DFT results

- Ti<sub>3</sub>P (space group I-4, No. 82): r2SCAN meta-GGA width of the energy range where the principal components of Re ε differ in sign 0.00 eV, average interband ε₂ between 800 and 2500 nm 45
- Y<sub>3</sub>PdAu<sub>2</sub> (space group P4/mmm, No. 123): r2SCAN meta-GGA width of the energy range where the principal components of Re ε differ in sign 0.00 eV, average interband ε₂ between 800 and 2500 nm 22
- Mg<sub>6</sub>In<sub>2</sub>Sn (space group P4<sub>2</sub>/mnm, No. 136): r2SCAN meta-GGA width of the energy range where the principal components of Re ε differ in sign 0.00 eV, average interband ε₂ between 800 and 2500 nm 69
- Co<sub>2</sub>RhGa<sub>4</sub> (space group I4/mmm, No. 139): r2SCAN meta-GGA width of the energy range where the principal components of Re ε differ in sign 0.00 eV, average interband ε₂ between 800 and 2500 nm 30
- Mg<sub>5</sub>In<sub>2</sub>Ga (space group I4/mmm, No. 139): r2SCAN meta-GGA width of the energy range where the principal components of Re ε differ in sign 0.00 eV, average interband ε₂ between 800 and 2500 nm 63
- Ti<sub>3</sub>GeN<sub>2</sub> (space group P6<sub>3</sub>/mmc, No. 194): r2SCAN meta-GGA width of the energy range where the principal components of Re ε differ in sign 0.00 eV, average interband ε₂ between 800 and 2500 nm 58
- PdIn<sub>4</sub>Ga (space group I4<sub>1</sub>/amd, No. 141): r2SCAN meta-GGA width of the energy range where the principal components of Re ε differ in sign 0.00 eV, average interband ε₂ between 800 and 2500 nm 43
- MgPtIn (space group P-62m, No. 189): r2SCAN meta-GGA width of the energy range where the principal components of Re ε differ in sign 0.00 eV, average interband ε₂ between 800 and 2500 nm 40
- Ca<sub>6</sub>Zn<sub>5</sub>Si (space group Cmmm, No. 65): r2SCAN meta-GGA width of the energy range where the principal components of Re ε differ in sign 0.00 eV, average interband ε₂ between 800 and 2500 nm 27
- MoNiIr (space group Imm2, No. 44): r2SCAN meta-GGA width of the energy range where the principal components of Re ε differ in sign 0.00 eV, average interband ε₂ between 800 and 2500 nm 50
- MgRhPtSn (space group I-4m2): r2SCAN meta-GGA width of the energy range where the principal components of Re ε differ in sign 0.00 eV, average interband ε₂ between 800 and 2500 nm 18
- LaPdIn5 (space group P4/mmm): r2SCAN meta-GGA width of the energy range where the principal components of Re ε differ in sign 0.00 eV, average interband ε₂ between 800 and 2500 nm 34
- Sc<sub>3</sub>Pd<sub>2</sub>Zn<sub>7</sub> (space group R-3m, No. 166): r2SCAN meta-GGA width of the energy range where the principal components of Re ε differ in sign 0.00 eV, average interband ε₂ between 800 and 2500 nm 41
- La<sub>5</sub>TaN<sub>6</sub> (space group C2/m, No. 12): r2SCAN meta-GGA width of the energy range where the principal components of Re ε differ in sign 0.00 eV, average interband ε₂ between 800 and 2500 nm 6.9
- Ni<sub>2</sub>FeGe (space group P4/mmm, No. 123): r2SCAN meta-GGA width of the energy range where the principal components of Re ε differ in sign 0.00 eV, average interband ε₂ between 800 and 2500 nm 50
- SrLa2Ir (space group R-3m): r2SCAN meta-GGA width of the energy range where the principal components of Re ε differ in sign 0.00 eV, average interband ε₂ between 800 and 2500 nm 34
- Ag<sub>2</sub>Te<sub>2</sub>Se<sub>3</sub> (space group P-1, No. 2): r²SCAN+rVV10 width of the energy range where the principal components of Re ε differ in sign 1.91 eV, average interband ε₂ between 800 and 2500 nm 33
- Sc6Au5 (space group Immm): r2SCAN meta-GGA width of the energy range where the principal components of Re ε differ in sign 0.00 eV, average interband ε₂ between 800 and 2500 nm 40
- TaNb<sub>2</sub>AlB<sub>8</sub> (space group P6/mmm, No. 191): r2SCAN meta-GGA width of the energy range where the principal components of Re ε differ in sign 0.00 eV, average interband ε₂ between 800 and 2500 nm 41
- BaCaPd2As2 (space group P-3m1): r2SCAN meta-GGA width of the energy range where the principal components of Re ε differ in sign 0.72 eV, average interband ε₂ between 800 and 2500 nm 10
- TmCo2Ge2 (space group I4/mmm): r2SCAN meta-GGA width of the energy range where the principal components of Re ε differ in sign 0.00 eV, average interband ε₂ between 800 and 2500 nm 34
- Fe<sub>3</sub>Rh (space group P4/mmm, No. 123): r2SCAN meta-GGA width of the energy range where the principal components of Re ε differ in sign 0.00 eV, average interband ε₂ between 800 and 2500 nm 38
- SrAgZnAl2 (space group Imm2): r2SCAN meta-GGA width of the energy range where the principal components of Re ε differ in sign 0.00 eV, average interband ε₂ between 800 and 2500 nm 26
- ScAl<sub>2</sub> (space group P6<sub>3</sub>/mmc, No. 194): r2SCAN meta-GGA width of the energy range where the principal components of Re ε differ in sign 0.00 eV, average interband ε₂ between 800 and 2500 nm 39